Relaxed structures from a DFT study of an ordered alloy with Cr on 1 of 16 Ru sites in Ru (P63/mmc); neutral Ru15Cr cell of symmetry P-6m2, in tension along [0001]

They can include metastable forms, forms that only their symmetry keeps from distorting, and reference structures, such as a clean host or a free molecule. Many lattices were held, and may come from another functional.

The crystal with its guest (Ru15Cr, net moment 0.4 μB), relaxed in r2SCAN with the lattice free:
{"group": "P-6m2", "cell": {"a": 5.397, "c": 8.53}, "sites": [["Cr", "1e", "2/3", "1/3", 0], ["Ru", "1f", "2/3", "1/3", 0.5], ["Ru", "2h", "1/3", "2/3", 0.2492], ["Ru", "3j", 0.1677, 0.3355, 0], ["Ru", "3k", 0.1676, 0.3352, 0.5], ["Ru", "6n", 0.3343, 0.1672, 0.2498]]}

The crystal with its guest (Ru15Cr, net moment 0.4 μB), relaxed in r2SCAN with its tensile strain held at 1% and its other strains free:
{"group": "P-6m2", "cell": {"a": 5.385, "c": 8.615}, "sites": [["Cr", "1e", "2/3", "1/3", 0], ["Ru", "1f", "2/3", "1/3", 0.5], ["Ru", "2h", "1/3", "2/3", 0.249], ["Ru", "3j", 0.1676, 0.3351, 0], ["Ru", "3k", 0.1676, 0.3353, 0.5], ["Ru", "6n", 0.3338, 0.1669, 0.2502]]}

The crystal with its guest (Ru15Cr, net moment 0.4 μB), relaxed in r2SCAN with its tensile strain held at 2.5% and its other strains free:
{"group": "P-6m2", "cell": {"a": 5.369, "c": 8.743}, "sites": [["Cr", "1a", 0, 0, 0], ["Ru", "1b", 0, 0, 0.5], ["Ru", "2i", "2/3", "1/3", 0.2487], ["Ru", "3j", 0.5007, 0.0013, 0], ["Ru", "3k", 0.501, 0.0019, 0.5], ["Ru", "6n", 0.1668, 0.3336, 0.2508]]}

The crystal with its guest (Ru15Cr, net moment 0.3 μB), relaxed in r2SCAN with its tensile strain held at 5% and its other strains free:
{"group": "P-6m2", "cell": {"a": 5.348, "c": 8.956}, "sites": [["Cr", "1a", 0, 0, 0], ["Ru", "1b", 0, 0, 0.5], ["Ru", "2i", "2/3", "1/3", 0.248], ["Ru", "3j", 0.5002, 0.0003, 0], ["Ru", "3k", 0.5008, 0.0016, 0.5], ["Ru", "6n", 0.1674, 0.3349, 0.2521]]}

The crystal with its guest (Ru15Cr, net moment 0.4 μB), relaxed in r2SCAN with its tensile strain held at 7.5% and its other strains free:
{"group": "P-6m2", "cell": {"a": 5.33, "c": 9.169}, "sites": [["Cr", "1a", 0, 0, 0], ["Ru", "1b", 0, 0, 0.5], ["Ru", "2i", "2/3", "1/3", 0.2453], ["Ru", "3j", 0.0003, 0.5001, 0], ["Ru", "3k", 0.501, 0.0019, 0.5], ["Ru", "6n", 0.1676, 0.3353, 0.2543]]}

The crystal with its guest (Ru15Cr, net moment 0.4 μB), relaxed in r2SCAN with its tensile strain held at 10% and its other strains free:
{"group": "P-6m2", "cell": {"a": 5.312, "c": 9.383}, "sites": [["Cr", "1a", 0, 0, 0], ["Ru", "1b", 0, 0, 0.5], ["Ru", "2i", "2/3", "1/3", 0.2363], ["Ru", "3j", 0.0018, 0.5009, 0], ["Ru", "3k", 0.5015, 0.0029, 0.5], ["Ru", "6n", 0.1678, 0.3355, 0.259]]}

The crystal with its guest (Ru15Cr, net moment 1.1 μB), relaxed in r2SCAN with its tensile strain held at 15% and its other strains free:
{"group": "P-6m2", "cell": {"a": 5.266, "c": 9.809}, "sites": [["Cr", "1e", "2/3", "1/3", 0], ["Ru", "1f", "2/3", "1/3", 0.5], ["Ru", "2h", "1/3", "2/3", 0.2192], ["Ru", "3j", 0.1644, 0.3288, 0], ["Ru", "3k", 0.1679, 0.3357, 0.5], ["Ru", "6n", 0.3328, 0.1664, 0.2687]]}

The crystal with its guest (Ru15Cr), relaxed in r2SCAN with its tensile strain held at 12.5% and its other strains free:
{"group": "P-6m2", "cell": {"a": 5.288, "c": 9.596}, "sites": [["Cr", "1e", "2/3", "1/3", 0], ["Ru", "1f", "2/3", "1/3", 0.5], ["Ru", "2h", "1/3", "2/3", 0.226], ["Ru", "3j", 0.1649, 0.3299, 0], ["Ru", "3k", 0.1679, 0.3357, 0.5], ["Ru", "6n", 0.332, 0.166, 0.2641]]}

The crystal with its guest (Ru15Cr), relaxed in PBEsol with the lattice free:
{"group": "P-6m2", "cell": {"a": 5.367, "c": 8.474}, "sites": [["Cr", "1a", 0, 0, 0], ["Ru", "1b", 0, 0, 0.5], ["Ru", "2i", "2/3", "1/3", 0.2499], ["Ru", "3j", 0.5015, 0.0029, 0], ["Ru", "3k", 0.5004, 0.0009, 0.5], ["Ru", "6n", 0.1653, 0.3305, 0.2478]]}

The crystal with its guest (Ru15Cr), relaxed in PBEsol with its tensile strain held at 1% and its other strains free:
{"group": "P-6m2", "cell": {"a": 5.355, "c": 8.559}, "sites": [["Cr", "1e", "2/3", "1/3", 0], ["Ru", "1f", "2/3", "1/3", 0.5], ["Ru", "2h", "1/3", "2/3", 0.2498], ["Ru", "3j", 0.1681, 0.3361, 0], ["Ru", "3k", 0.1671, 0.3343, 0.5], ["Ru", "6n", 0.336, 0.168, 0.2478]]}

The crystal with its guest (Ru15Cr), relaxed in PBEsol with its tensile strain held at 2.5% and its other strains free:
{"group": "P-6m2", "cell": {"a": 5.338, "c": 8.686}, "sites": [["Cr", "1e", "2/3", "1/3", 0], ["Ru", "1f", "2/3", "1/3", 0.5], ["Ru", "2h", "1/3", "2/3", 0.2497], ["Ru", "3j", 0.1679, 0.3359, 0], ["Ru", "3k", 0.1672, 0.3345, 0.5], ["Ru", "6n", 0.3356, 0.1678, 0.248]]}

The crystal with its guest (Ru15Cr), relaxed in PBEsol with its tensile strain held at 5% and its other strains free:
{"group": "P-6m2", "cell": {"a": 5.315, "c": 8.898}, "sites": [["Cr", "1e", "2/3", "1/3", 0], ["Ru", "1f", "2/3", "1/3", 0.5], ["Ru", "2h", "1/3", "2/3", 0.2496], ["Ru", "3j", 0.1677, 0.3353, 0], ["Ru", "3k", 0.1673, 0.3345, 0.5], ["Ru", "6n", 0.3349, 0.1675, 0.2481]]}

The crystal with its guest (Ru15Cr, net moment 0.1 μB), relaxed in PBEsol with its tensile strain held at 7.5% and its other strains free:
{"group": "P-6m2", "cell": {"a": 5.295, "c": 9.11}, "sites": [["Cr", "1a", 0, 0, 0], ["Ru", "1b", 0, 0, 0.5], ["Ru", "2i", "2/3", "1/3", 0.2496], ["Ru", "3j", 0.5008, 0.0017, 0], ["Ru", "3k", 0.5004, 0.0008, 0.5], ["Ru", "6n", 0.166, 0.3321, 0.2479]]}

The crystal with its guest (Ru15Cr, net moment 0.3 μB), relaxed in PBEsol with its tensile strain held at 10% and its other strains free:
{"group": "P-6m2", "cell": {"a": 5.278, "c": 9.322}, "sites": [["Cr", "1e", "2/3", "1/3", 0], ["Ru", "1f", "2/3", "1/3", 0.5], ["Ru", "2h", "1/3", "2/3", 0.2496], ["Ru", "3j", 0.1675, 0.3349, 0], ["Ru", "3k", 0.1668, 0.3336, 0.5], ["Ru", "6n", 0.3344, 0.1672, 0.2476]]}

The crystal with its guest (Ru15Cr, net moment 0.5 μB), relaxed in PBEsol with its tensile strain held at 12.5% and its other strains free:
{"group": "P-6m2", "cell": {"a": 5.263, "c": 9.533}, "sites": [["Cr", "1a", 0, 0, 0], ["Ru", "1b", 0, 0, 0.5], ["Ru", "2i", "2/3", "1/3", 0.2492], ["Ru", "3j", 0.5007, 0.0014, 0], ["Ru", "3k", 0.5001, 0.0002, 0.5], ["Ru", "6n", 0.1665, 0.333, 0.2478]]}

The crystal with its guest (Ru15Cr, net moment 1.3 μB), relaxed in PBEsol with its tensile strain held at 15% and its other strains free:
{"group": "P-6m2", "cell": {"a": 5.235, "c": 9.745}, "sites": [["Cr", "1e", "2/3", "1/3", 0], ["Ru", "1f", "2/3", "1/3", 0.5], ["Ru", "2h", "1/3", "2/3", 0.2229], ["Ru", "3j", 0.1653, 0.3307, 0], ["Ru", "3k", 0.1682, 0.3364, 0.5], ["Ru", "6n", 0.3325, 0.1662, 0.2667]]}

The crystal with its guest (Ru15Cr, net moment 1.1 μB), relaxed in PBEsol with its tensile strain held at 13.75% and its other strains free, with forces of up to 0.12 eV/Å left:
{"group": "P-6m2", "cell": {"a": 5.247, "c": 9.639}, "sites": [["Cr", "1a", 0, 0, 0], ["Ru", "1b", 0, 0, 0.5], ["Ru", "2i", "2/3", "1/3", 0.2276], ["Ru", "3j", 0.0018, 0.5009, 0], ["Ru", "3k", 0.5014, 0.0029, 0.5], ["Ru", "6n", 0.167, 0.3341, 0.2645]]}

The crystal with its guest (Ru15Cr, net moment 1.1 μB), relaxed in PBEsol with its tensile strain held at 13.13% and its other strains free:
{"group": "P-6m2", "cell": {"a": 5.251, "c": 9.587}, "sites": [["Cr", "1a", 0, 0, 0], ["Ru", "1b", 0, 0, 0.5], ["Ru", "2i", "2/3", "1/3", 0.2289], ["Ru", "3j", 0.0012, 0.5006, 0], ["Ru", "3k", 0.5011, 0.0022, 0.5], ["Ru", "6n", 0.1664, 0.3328, 0.2623]]}

The crystal with its guest (Ru15Cr, net moment 0.5 μB), relaxed in PBEsol with its tensile strain held at 12.81% and its other strains free:
{"group": "P-6m2", "cell": {"a": 5.26, "c": 9.56}, "sites": [["Cr", "1a", 0, 0, 0], ["Ru", "1b", 0, 0, 0.5], ["Ru", "2i", "2/3", "1/3", 0.2489], ["Ru", "3j", 0.5006, 0.0012, 0], ["Ru", "3k", 0.5002, 0.0004, 0.5], ["Ru", "6n", 0.1666, 0.3333, 0.2483]]}

The crystal with its guest (Ru15Cr, net moment 1 μB), relaxed in PBEsol with its tensile strain held at 12.81% and its other strains free:
{"group": "P-6m2", "cell": {"a": 5.256, "c": 9.56}, "sites": [["Cr", "1e", "2/3", "1/3", 0], ["Ru", "1f", "2/3", "1/3", 0.5], ["Ru", "2h", "1/3", "2/3", 0.2289], ["Ru", "3j", 0.1658, 0.3317, 0], ["Ru", "3k", 0.1677, 0.3353, 0.5], ["Ru", "6n", 0.3334, 0.1667, 0.2612]]}

The crystal with its guest (Ru15Cr, net moment 1 μB), relaxed in PBEsol with its tensile strain held at 12.5% and its other strains free:
{"group": "P-6m2", "cell": {"a": 5.259, "c": 9.533}, "sites": [["Cr", "1e", "2/3", "1/3", 0], ["Ru", "1f", "2/3", "1/3", 0.5], ["Ru", "2h", "1/3", "2/3", 0.2303], ["Ru", "3j", 0.166, 0.332, 0], ["Ru", "3k", 0.1676, 0.3353, 0.5], ["Ru", "6n", 0.3332, 0.1666, 0.2605]]}

The crystal with its guest (Ru15Cr, net moment 0.2 μB), relaxed in PBEsol with its tensile strain held at 8.75% and its other strains free:
{"group": "P-6m2", "cell": {"a": 5.286, "c": 9.216}, "sites": [["Cr", "1a", 0, 0, 0], ["Ru", "1b", 0, 0, 0.5], ["Ru", "2i", "2/3", "1/3", 0.2495], ["Ru", "3j", 0.5008, 0.0017, 0], ["Ru", "3k", 0.5003, 0.0007, 0.5], ["Ru", "6n", 0.1661, 0.3322, 0.2479]]}

The crystal with its guest (Ru15Cr, net moment 0.4 μB), relaxed in PBEsol with its tensile strain held at 11% and its other strains free:
{"group": "P-6m2", "cell": {"a": 5.272, "c": 9.406}, "sites": [["Cr", "1a", 0, 0, 0], ["Ru", "1b", 0, 0, 0.5], ["Ru", "2i", "2/3", "1/3", 0.2494], ["Ru", "3j", 0.5007, 0.0014, 0], ["Ru", "3k", 0.5001, 0.0003, 0.5], ["Ru", "6n", 0.1663, 0.3327, 0.2478]]}

The crystal with its guest (Ru15Cr, net moment 0.5 μB), relaxed in PBEsol with its tensile strain held at 11.75% and its other strains free:
{"group": "P-6m2", "cell": {"a": 5.267, "c": 9.47}, "sites": [["Cr", "1a", 0, 0, 0], ["Ru", "1b", 0, 0, 0.5], ["Ru", "2i", "2/3", "1/3", 0.2492], ["Ru", "3j", 0.5007, 0.0013, 0], ["Ru", "3k", 0.5002, 0.0003, 0.5], ["Ru", "6n", 0.1665, 0.333, 0.2482]]}

The crystal with its guest (Ru15Cr, net moment 0.5 μB), relaxed in PBEsol with its tensile strain held at 12.12% and its other strains free:
{"group": "P-6m2", "cell": {"a": 5.265, "c": 9.501}, "sites": [["Cr", "1e", "2/3", "1/3", 0], ["Ru", "1f", "2/3", "1/3", 0.5], ["Ru", "2h", "1/3", "2/3", 0.2487], ["Ru", "3j", 0.1673, 0.3346, 0], ["Ru", "3k", 0.1669, 0.3338, 0.5], ["Ru", "6n", 0.3335, 0.1668, 0.2489]]}

The crystal with its guest (Ru15Cr, net moment 0.9 μB), relaxed in PBEsol with its tensile strain held at 12.31% and its other strains free:
{"group": "P-6m2", "cell": {"a": 5.261, "c": 9.517}, "sites": [["Cr", "1a", 0, 0, 0], ["Ru", "1b", 0, 0, 0.5], ["Ru", "2i", "2/3", "1/3", 0.2334], ["Ru", "3j", 0.0009, 0.5004, 0], ["Ru", "3k", 0.5011, 0.0022, 0.5], ["Ru", "6n", 0.167, 0.334, 0.2596]]}

The crystal with its guest (Ru15Cr, net moment 0.9 μB), relaxed in PBEsol with its tensile strain held at 12.12% and its other strains free:
{"group": "P-6m2", "cell": {"a": 5.262, "c": 9.501}, "sites": [["Cr", "1e", "2/3", "1/3", 0], ["Ru", "1f", "2/3", "1/3", 0.5], ["Ru", "2h", "1/3", "2/3", 0.2322], ["Ru", "3j", 0.1662, 0.3323, 0], ["Ru", "3k", 0.1676, 0.3352, 0.5], ["Ru", "6n", 0.3331, 0.1666, 0.2591]]}

The crystal with its guest (Ru15Cr, net moment 0.9 μB), relaxed in PBEsol with its tensile strain held at 11.75% and its other strains free:
{"group": "P-6m2", "cell": {"a": 5.266, "c": 9.47}, "sites": [["Cr", "1e", "2/3", "1/3", 0], ["Ru", "1f", "2/3", "1/3", 0.5], ["Ru", "2h", "1/3", "2/3", 0.2348], ["Ru", "3j", 0.1664, 0.3329, 0], ["Ru", "3k", 0.1676, 0.3351, 0.5], ["Ru", "6n", 0.3331, 0.1666, 0.2578]]}

The crystal with its guest (Ru15Cr, net moment 0.4 μB), relaxed in PBEsol with its tensile strain held at 11.37% and its other strains free:
{"group": "P-6m2", "cell": {"a": 5.269, "c": 9.438}, "sites": [["Cr", "1a", 0, 0, 0], ["Ru", "1b", 0, 0, 0.5], ["Ru", "2i", "2/3", "1/3", 0.2492], ["Ru", "3j", 0.5007, 0.0014, 0], ["Ru", "3k", 0.5002, 0.0004, 0.5], ["Ru", "6n", 0.1664, 0.3329, 0.2481]]}

The crystal with its guest (Ru15Cr, net moment 0.5 μB), relaxed in PBEsol with its tensile strain held at 11.56% and its other strains free:
{"group": "P-6m2", "cell": {"a": 5.268, "c": 9.454}, "sites": [["Cr", "1a", 0, 0, 0], ["Ru", "1b", 0, 0, 0.5], ["Ru", "2i", "2/3", "1/3", 0.2488], ["Ru", "3j", 0.5007, 0.0013, 0], ["Ru", "3k", 0.5002, 0.0005, 0.5], ["Ru", "6n", 0.1665, 0.333, 0.2487]]}

The crystal with its guest (Ru15Cr, net moment 0.9 μB), relaxed in PBEsol with its tensile strain held at 11.56% and its other strains free:
{"group": "P-6m2", "cell": {"a": 5.268, "c": 9.454}, "sites": [["Cr", "1a", 0, 0, 0], ["Ru", "1b", 0, 0, 0.5], ["Ru", "2i", "2/3", "1/3", 0.2354], ["Ru", "3j", 0.0004, 0.5002, 0], ["Ru", "3k", 0.5009, 0.0018, 0.5], ["Ru", "6n", 0.1668, 0.3336, 0.2574]]}

The crystal with its guest (Ru15Cr, net moment 0.8 μB), relaxed in PBEsol with its tensile strain held at 11.37% and its other strains free:
{"group": "P-6m2", "cell": {"a": 5.269, "c": 9.438}, "sites": [["Cr", "1a", 0, 0, 0], ["Ru", "1b", 0, 0, 0.5], ["Ru", "2i", "2/3", "1/3", 0.2374], ["Ru", "3j", 0, 0.5, 0], ["Ru", "3k", 0.5009, 0.0017, 0.5], ["Ru", "6n", 0.1668, 0.3335, 0.2564]]}

The crystal with its guest (Ru15Cr, net moment 0.8 μB), relaxed in PBEsol with its tensile strain held at 11% and its other strains free:
{"group": "P-6m2", "cell": {"a": 5.273, "c": 9.406}, "sites": [["Cr", "1a", 0, 0, 0], ["Ru", "1b", 0, 0, 0.5], ["Ru", "2i", "2/3", "1/3", 0.2404], ["Ru", "3j", 0.5002, 0.0003, 0], ["Ru", "3k", 0.5009, 0.0018, 0.5], ["Ru", "6n", 0.1667, 0.3333, 0.2547]]}

The crystal with its guest (Ru15Cr, net moment 0.7 μB), relaxed in PBEsol with its tensile strain held at 10.5% and its other strains free:
{"group": "P-6m2", "cell": {"a": 5.276, "c": 9.364}, "sites": [["Cr", "1a", 0, 0, 0], ["Ru", "1b", 0, 0, 0.5], ["Ru", "2i", "2/3", "1/3", 0.242], ["Ru", "3j", 0.5004, 0.0008, 0], ["Ru", "3k", 0.5007, 0.0013, 0.5], ["Ru", "6n", 0.1666, 0.3332, 0.2533]]}

The crystal with its guest (Ru15Cr), relaxed in RPBE with the lattice free:
{"group": "P-6m2", "cell": {"a": 5.454, "c": 8.603}, "sites": [["Cr", "1e", "2/3", "1/3", 0], ["Ru", "1f", "2/3", "1/3", 0.5], ["Ru", "2h", "1/3", "2/3", 0.2499], ["Ru", "3j", 0.1682, 0.3365, 0], ["Ru", "3k", 0.1672, 0.3345, 0.5], ["Ru", "6n", 0.3362, 0.1681, 0.2478]]}

The crystal with its guest (Ru15Cr, net moment 0.2 μB), relaxed in RPBE with its tensile strain held at 1% and its other strains free:
{"group": "P-6m2", "cell": {"a": 5.442, "c": 8.689}, "sites": [["Cr", "1a", 0, 0, 0], ["Ru", "1b", 0, 0, 0.5], ["Ru", "2i", "2/3", "1/3", 0.2498], ["Ru", "3j", 0.5015, 0.003, 0], ["Ru", "3k", 0.5006, 0.0012, 0.5], ["Ru", "6n", 0.1653, 0.3307, 0.248]]}

The crystal with its guest (Ru15Cr, net moment 0.3 μB), relaxed in RPBE with its tensile strain held at 2.5% and its other strains free:
{"group": "P-6m2", "cell": {"a": 5.426, "c": 8.818}, "sites": [["Cr", "1a", 0, 0, 0], ["Ru", "1b", 0, 0, 0.5], ["Ru", "2i", "2/3", "1/3", 0.2495], ["Ru", "3j", 0.5013, 0.0027, 0], ["Ru", "3k", 0.5007, 0.0014, 0.5], ["Ru", "6n", 0.1656, 0.3311, 0.2483]]}

The crystal with its guest (Ru15Cr, net moment 0.5 μB), relaxed in RPBE with its tensile strain held at 5% and its other strains free:
{"group": "P-6m2", "cell": {"a": 5.405, "c": 9.033}, "sites": [["Cr", "1e", "2/3", "1/3", 0], ["Ru", "1f", "2/3", "1/3", 0.5], ["Ru", "2h", "1/3", "2/3", 0.2489], ["Ru", "3j", 0.1676, 0.3352, 0], ["Ru", "3k", 0.1675, 0.3349, 0.5], ["Ru", "6n", 0.3342, 0.1671, 0.2494]]}

The crystal with its guest (Ru15Cr, net moment 0.6 μB), relaxed in RPBE with its tensile strain held at 7.5% and its other strains free:
{"group": "P-6m2", "cell": {"a": 5.388, "c": 9.248}, "sites": [["Cr", "1e", "2/3", "1/3", 0], ["Ru", "1f", "2/3", "1/3", 0.5], ["Ru", "2h", "1/3", "2/3", 0.2479], ["Ru", "3j", 0.1672, 0.3343, 0], ["Ru", "3k", 0.1673, 0.3347, 0.5], ["Ru", "6n", 0.3329, 0.1664, 0.2511]]}

The crystal with its guest (Ru15Cr, net moment 0.7 μB), relaxed in RPBE with its tensile strain held at 10% and its other strains free:
{"group": "P-6m2", "cell": {"a": 5.371, "c": 9.463}, "sites": [["Cr", "1a", 0, 0, 0], ["Ru", "1b", 0, 0, 0.5], ["Ru", "2i", "2/3", "1/3", 0.2407], ["Ru", "3j", 0.5, 0, 0], ["Ru", "3k", 0.5014, 0.0028, 0.5], ["Ru", "6n", 0.1668, 0.3337, 0.2562]]}

The crystal with its guest (Ru15Cr, net moment 0.8 μB), relaxed in RPBE with its tensile strain held at 12.5% and its other strains free:
{"group": "P-6m2", "cell": {"a": 5.35, "c": 9.678}, "sites": [["Cr", "1a", 0, 0, 0], ["Ru", "1b", 0, 0, 0.5], ["Ru", "2i", "2/3", "1/3", 0.2297], ["Ru", "3j", 0.0016, 0.5008, 0], ["Ru", "3k", 0.5017, 0.0035, 0.5], ["Ru", "6n", 0.1669, 0.3338, 0.2629]]}

The crystal with its guest (Ru15Cr, net moment 0.7 μB), relaxed in RPBE with its tensile strain held at 15% and its other strains free:
{"group": "P-6m2", "cell": {"a": 5.326, "c": 9.893}, "sites": [["Cr", "1e", "2/3", "1/3", 0], ["Ru", "1f", "2/3", "1/3", 0.5], ["Ru", "2h", "1/3", "2/3", 0.2213], ["Ru", "3j", 0.165, 0.33, 0], ["Ru", "3k", 0.1681, 0.3362, 0.5], ["Ru", "6n", 0.3333, 0.1667, 0.2684]]}

The crystal with its guest (Ru15Cr, net moment 0.7 μB), relaxed in RPBE with its tensile strain held at 13.75% and its other strains free:
{"group": "P-6m2", "cell": {"a": 5.338, "c": 9.786}, "sites": [["Cr", "1a", 0, 0, 0], ["Ru", "1b", 0, 0, 0.5], ["Ru", "2i", "2/3", "1/3", 0.2249], ["Ru", "3j", 0.0027, 0.5013, 0], ["Ru", "3k", 0.5015, 0.003, 0.5], ["Ru", "6n", 0.1668, 0.3335, 0.2658]]}

The crystal with its guest (Ru15Cr, net moment 0.8 μB), relaxed in RPBE with its tensile strain held at 11.31% and its other strains free:
{"group": "P-6m2", "cell": {"a": 5.361, "c": 9.576}, "sites": [["Cr", "1e", "2/3", "1/3", 0], ["Ru", "1f", "2/3", "1/3", 0.5], ["Ru", "2h", "1/3", "2/3", 0.2337], ["Ru", "3j", 0.166, 0.3321, 0], ["Ru", "3k", 0.168, 0.3359, 0.5], ["Ru", "6n", 0.3325, 0.1663, 0.2599]]}
